Simulation summary

crystal  space group  case  theory  remark  result
rutile TiO2 with 2 In for Ti and 2 F for O in 8 formula units  -  lowest arrangement found, stress-free, space group Amm2, the ideal rutile cell's axes a ≤ b  LDA  the same calculation in PBEsol on the r2SCAN+rVV10 structure missed its lab check  optical permittivity along a 5.93; optical permittivity along b 5.93; optical permittivity along c 6.29
ferroelectric lithium niobate  R3c  substitutional aluminum impurity at the niobium site (Al_Nb)  r²SCAN  this charge state isn't settled  distance from the Al atom to its nearest neighbour, O (charge +4) 1.76 Å; displacement of the Al atom from the lattice site (charge +4) 0.46 Å; distance from the Al atom to its nearest neighbour, O (charge +3) 1.73 Å; displacement of the Al atom from the lattice site (charge +3) 0.68 Å; distance from the Al atom to its nearest neighbour, O (charge +1) 1.77 Å; displacement of the Al atom from the lattice site (charge +1) 0.54 Å
alpha-quartz silica  P3221  substitutional rhenium impurity at the silicon site (Re_Si), total spin moment of 1 μB in the +2 charge state and 2 μB in the +1 charge state  HSE06  -  mass-weighted displacement ΔQ between the charge states (+2/+1) 2.38 amu^½ Å; largest displacement of an atom between the charge states (+2/+1) 0.27 Å
Si0.5Ge0.5(100)-(2×1) surface, each dimer atom capped by one Cl  -  etch step (*Ge)(*Si)SiCl2 + HCl(g) → (*Si)SiCl3 + *GeH (HCl breaking the Si-Ge back bond; once the site has reacted with 1 Cl2), cell area 1.22 nm²  r2SCAN+rVV10  not checked against measurements; includes the strain of a crowded layer; one random arrangement of the alloy; other bonds change too  reaction energy (from the separated reactants to the product) 0.36 eV